Simulation summary

Q: What does r2SCAN give for a (311)-oriented MoW surface (Fd-3m)?
A: The surface energy is 3.65 J/m².

Q: What does HSE06 give for CuNaTe (P4/nmm)?
A: The computed band gap is 1.74 eV.

Q: What does the study of a defect (r2SCAN, against HSE06's band edges) give for the Fe_{Ti} defect in pre-perovskite TiPbO3?
A: The defect's formation energy in mid-gap, under the growth that favours it is 0.21 eV.

Q: What does HSE06+TS (on r2SCAN+rVV10's structures) give for VSe2 (P63/mmc) (scheme: MBD-FI, parts: layers)?
A: The exfoliation energy in HSE06+TS is 29.23 meV/Å².

Task: estimate the RPBE result for A15 Nb3Te (remark: −0.85 eV on another face).
Answer: adsorption energy of H by RPBE -0.63 eV

Q: What does r2SCAN give for InY3O6 (R-3)?
A: The bulk modulus is 153 GPa.

Q: What does HSE06 give for AgZnInSe3 (I-42d)?
A: The computed band gap is 1.27 eV.

Q: What does r2SCAN give for a (111)-oriented V5Ge3 surface (I4/mcm)?
A: The surface energy is 1.92 J/m².